According to rVV10, fcc argon in Fm-3m (remark: doubtful) has a hole mass (harmonic mean over directions) of 2.305 m_e.